- CaPd₃Si₂ (Imma): r2SCAN elastic stiffness constant C11 256 GPa, elastic stiffness constant C12 89.1 GPa, elastic stiffness constant C13 102 GPa, elastic stiffness constant C22 179 GPa, elastic stiffness constant C23 87.4 GPa, elastic stiffness constant C33 194 GPa
- LiTlHg2I6 (R-3): r2SCAN+rVV10 theoretical direct gap Eg^dir 2.36 eV, theoretical electronic band gap Eg with SOC included 2.14 eV
- HfZr₂N (Cmc2₁): r2SCAN unscreened plasma energy of the conduction electrons 2.54 eV, smallest eigenvalue of the unscreened plasma frequency tensor 1.61 eV, lowest volume plasmon energy Ep 15.33 eV, solar absorptivity of the opaque material 46 %, luminous transmittance of a 10 nm thick film 22 %, hyperbolic window width 0.00 eV
- Nb₂Mo₃ (P4/mmm): r2SCAN ΔHf -0.1 eV/atom